With r2SCAN+rVV10, we obtain for an inhibitor layer of ethanethiol (bound by EtSH → C2H5S* + ½ H2) on bare W(110) (1.48 nm² cell) (remark: this method missed its lab check on layers' densities and losses; the full layer's count is a toss-up) a reaction energy per added molecule (from 5.4 to 6.1 per nm²) of -1.83 eV and a reaction energy per added molecule (from 6.1 to 6.7 per nm²) of -0.72 eV.